DFT results

SnMg$_{2}$SiO$_{6}$ [R3, No. 146]; PBEsol+D3(BJ) (remark: doubtful: it includes the strain energy of another functional's geometry); ΔH$_{mix}$ relative to MgSiO$_{3}$ (R-3) and MgSnO$_{3}$ (R-3) 27.35 meV per atom